First-principles data

* ZrSnGe [Cmcm]: r2SCAN D$_{calc}$ 7.46 g/cm³, energy relative to the most stable decomposition products 155 meV atom⁻¹, energy of cohesion 4.70 eV per atom, DOS(E$_{F}$) 0.30 per eV per atom
* Cs2 Ge3 O9 Sn1 [P6$_{3}$/m, #176]: r2SCAN D$_{calc}$ 5.09 g/cm³, energy relative to the most stable decomposition products -40 meV atom⁻¹, energy of cohesion 4.72 eV per atom
* N3 Sr1 W1 [P2$_{1}$/c, #14]: r2SCAN+rVV10 D$_{calc}$ 6.34 g/cm³, energy relative to the most stable decomposition products 245 meV atom⁻¹, energy of cohesion 5.63 eV per atom
* SbTeSe3 [P-1]: vdW-DF-cx D$_{calc}$ 6.00 g/cm³, energy relative to the most stable decomposition products 62 meV atom⁻¹, DOS(E$_{F}$) 0.17 per eV per atom